Computed values

formula, space group, case, theory, remark, surface energy σ [J/m²]
orthorhombic yttrium orthoaluminate (110) surface, Pmc2_1, 11.8 Å thick, N12, doubtful: it includes the strain energy of another functional's geometry, 1.40
tetragonal Fe2Ni3Cu (110) surface, P4/mmm, 3.5 Å thick, EAM (force field), -, 1.73
tetragonal TiCo2Al3 (110) surface, P4/mmm, 9.9 Å thick, MACE-MPA-0 (machine-learned potential), -, 1.90
orthorhombic MgLa2O4 (110) surface, Cmce, 10.0 Å thick, r2SCAN, -, 1.40
Sc2CuGa3, P3m1, "(11-20) surface, 6.3 Å film", r2SCAN, -, 1.56
tetragonal ZrIn2Ga (100) surface, I4/mmm, 8.2 Å thick, r2SCAN+SOC, doubtful: it includes the strain energy of another functional's geometry, 1.35
tetragonal SrCo2Ga2 (100) surface, I4/mmm, 4.1 Å thick, SevenNet-0 (machine-learned potential), -, 0.93
Gd2S3-type Sc2O3, Pnma, "(100) surface, 5.6 Å film", HISS, doubtful: it includes the strain energy of another functional's geometry, 0.84
ScCuSSe, C2/m, "(001) surface, 11.7 Å film", HSE06, -, 0.26
tetragonal BaRuP (101) surface, P4/nmm, 7.4 Å thick, MACE-MPA-0 (machine-learned potential), -, 0.70
monoclinic YWO4 (010) surface, C2/c, 5.5 Å thick, HSE06, doubtful: it includes the strain energy of another functional's geometry, 0.74
tetragonal CoCu8 (110) surface, I4/mmm, 10.6 Å thick, PET-OMat-S (machine-learned potential), -, 1.57